According to RPBE//rev-vdW-DF2, the CF/Rh(100) adsorption system (remark: the same calculation in rev-vdW-DF2 missed its lab check) has a formation energy (gas-phase references: CH4, HF, H2) of 1.47 eV.

According to rev-vdW-DF2, Si adatom on Ru(0001) precovered with 11.8 Si atoms per nm² (1.02 nm² cell) (remark: this method missed its lab check on clean surfaces; the layer has a lower arrangement that the search missed) has a formation energy with SiH4(g) and H2(g) as reference states of -0.78 eV and a shift in adsorption energy vs. the clean surface (positive if weaker) of 0.47 eV.